Calculated properties

| formula | symmetry | method | lowest ω_opt(Γ) (< 0 if imaginary) [1/cm] |
|---|---|---|---|
| ScNi2Zn | P4/mmm, no. 123 | PBEsol | 161.8 |